Ti4ZnBi2 in I4/mcm, #140
functional: r2SCAN+rVV10
calculated density: 8.01 g/cm^3
E_compound − E_competing phases: -16 meV per atom
E_coh: 4.04 eV atom⁻¹
DOS(E_F): 0.625 per eV per atom

Ca4Bi2O in I4/mmm
functional: r2SCAN
calculated density: 5.33 g/cm^3
E_compound − E_competing phases: -59 meV per atom
E_coh: 3.98 eV atom⁻¹

MgBe2Se3 in Cmc21
functional: r2SCAN+rVV10
calculated density: 3.92 g/cm^3
E_coh: 4.03 eV atom⁻¹

CaZn2N2 in P-3m1, #164
functional: r2SCAN
calculated density: 5.39 g/cm^3
E_compound − E_competing phases: -95 meV per atom
E_coh: 3.47 eV atom⁻¹

Ba2CoNi4Ge4 in C2/m
functional: r2SCAN
calculated density: 6.70 g/cm^3
E_compound − E_competing phases: 41 meV per atom
E_coh: 4.32 eV atom⁻¹
DOS(E_F): 0.54 per eV per atom

Nd2Fe15Co2 in R-3m, #166
functional: r2SCAN
calculated density: 7.73 g/cm^3
E_compound − E_competing phases: 110 meV per atom
DOS(E_F): 0.64 per eV per atom

Cu2Mg(PO4)2 in P1, #1
functional: r2SCAN+U
calculated density: 3.99 g/cm^3
E_compound − E_competing phases: 0 meV per atom

BiTe in P-3m1
functional: optB86b-vdW
calculated density: 8.05 g/cm^3
E_compound − E_competing phases: 4 meV per atom
DOS(E_F): 0.03 per eV per atom
measured: density = 8.16 g/cm³ (tsumoite, measured specific gravity)